| formula | space group | case | theory | remark | result |
|---|---|---|---|---|---|
| gas-phase dissociative ionization e⁻ + AlF3(SMe2) → AlF2(SMe2)⁺ + F + 2 e⁻ | - | - | PBE0-D3(BJ)//ωB97X-D3(BJ) | not checked against measurements | thermochemical threshold energy at 0 K 12.94 eV |
| the gas-phase dissociative electron attachment e⁻ + SiHMeCl2 → SiHCl2 + CH3⁻ | - | - | r2SCAN-D4//ωB97X-D3(BJ) | not checked against measurements | thermochemical threshold energy at 0 K 3.76 eV |
| Si dangling bond (back-bonded to one Ge, one O and one Si) with added Cl near the interface between HfO₂/SiO₂ and Si₀.₇₅Ge₀.₂₅(001) strained to the Si lattice | - | 0.6 Å below interface 1 on the Si₀.₇₅Ge₀.₂₅ side, top SiO₂/Si₀.₇₅Ge₀.₂₅(001) interface | r²SCAN | one site in one model; shallow levels aren't counted; a lower structure may be missing | stable charge across the gap of Si0.75Ge0.25 0.00 e |
| Ga-Zn-O in the amorphous phase (Ga:Zn at. ratio 5:1) | - | Ga atom (bonded to 5 O; to 4 O without the defect; 3.42 Å from the defect) at interstitial H (charge -1; as H on metal; nearest metals Ga at 1.6 Å, Ga at 2.1 Å, Ga at 3.0 Å, Ga at 3.1 Å and Zn at 3.3 Å) | LAK on r2SCAN geometries | such values missed their lab check; a learned potential made the glass; usually not the lowest form at this charge; includes a lasting rearrangement of the glass | quadrupole coupling C_Q of ⁷¹Ga 12.1 MHz |
| orthorhombic Pca2_1 Hf₀.₅Zr₀.₅O₂ with Al and Ce on 12.5% and 6.25% of the cation sites and compensating V_O on 3.12% of the O sites | - | fully relaxed (zero stress), one Hf₁₃Zr₁₃Al₄Ce₂O₆₂ SQS realization, single ferroelectric domain, Voigt axes 1 ∥ long lattice vector and 3 ∥ P counted from fluorite | LDA | not checked against measurements; uncertain, as one strain is very soft | piezoelectric constant d33 -5.1 pm/V; piezoelectric constant d31 2.8 pm/V; piezoelectric constant d32 -5.9 pm/V; piezoelectric constant d15 1.7 pm/V; piezoelectric constant d24 12.4 pm/V |
| gaseous Hf(NEt2)2⁻ | - | doublet, anion of: bis(diethylamido)hafnium | ωB97X-D3(BJ) | more diffuse functions might bind the anion more | Hirshfeld charge on the Hf atom -0.15 e; Hirshfeld charge on each diethylamido ligand -0.42 e; Hirshfeld spin population on the Hf atom 0.94; Hirshfeld spin population on each diethylamido ligand 0.03 |
| amorphous In-Zn oxide (In:Zn = 1:1) | - | In atom (bonded to 5 O; 2.18 Å from the defect) at an O vacancy (charge +2; the missing O was bonded to 3 In and 1 Zn; nearest metals Zn at 2.1 Å, In at 2.2 Å, In at 2.5 Å, In at 2.7 Å and Zn at 3.4 Å) | LAK on r2SCAN geometries | such values missed their lab check, which had only other elements; a learned potential made the glass | quadrupole coupling C_Q of ¹¹⁵In 301 MHz |
| La-substituted m-phase ZrO₂ (P21/c) with a La cation fraction of 6.25% and a compensating O-vacancy fraction of 1.56% | - | in-plane lattice fixed to the polar phase's (001) plane at +3% biaxial strain, most stable orientation of this phase, one Zr₃₀La₂O₆₃ special quasirandom structure | r²SCAN | not checked against measurements | shortest edge of the pseudocubic cell 5.156 Å; middle edge of the pseudocubic cell 5.252 Å; longest edge of the pseudocubic cell 5.476 Å |
| quartz (silica) | P3₂21 | complex formed by Ge substituting for Si and C substituting for O, charge -1, spin 1/2, about C1 symmetry, nucleus: Ge with 3 O at 1.78 Å and 1 C at 1.82 Å, part of the defect, 1.82 Å from the atom with the most spin | r2SCAN on HSE06 geometries | the isotropic part lacks core polarization | isotropic ⁷³Ge hyperfine coupling a 27.3 MHz; axial ⁷³Ge hyperfine coupling b (A∥ = a + 2b) -1.98 MHz |
| nickel monosilicide | Pnma | free-standing (010) nanofilm (thickness 1.34 nm), thickness 8 ML, temperature 300 K, current direction [001] | r²SCAN | not checked against measurements | ballistic conductance per width 8.50 G₀/nm; ballistic conductance per cross-sectional area 0.493 ×10¹⁵ S/m²; ratio to the bulk's ballistic conductance per area 0.981; ratio to the bulk's conductivity (at the same constant relaxation time) 0.660 |
| dissociative electron capture by gaseous ReO₂F to give ReO₂ + F⁻ | - | - | PBE0-D3(BJ)//ωB97X-D3(BJ) | not checked against measurements | thermochemical threshold energy at 0 K 2.62 eV |
| a-InGaZnO₄ cooled at a rate of 270 × 10¹² K/s | - | O atom (bonded to 1 In, 1 Ga and 2 Zn; 2.57 Å from the defect) at interstitial H (charge -1; as H on metal; nearest metals Zn at 1.7 Å, In at 1.8 Å, Ga at 3.0 Å, Zn at 3.0 Å and Ga at 3.5 Å) | r²SCAN | such values missed their lab check; a learned potential made the glass; usually not the lowest form at this charge | quadrupole coupling C_Q of ¹⁷O -3.10 MHz; field-gradient asymmetry η 0.21 |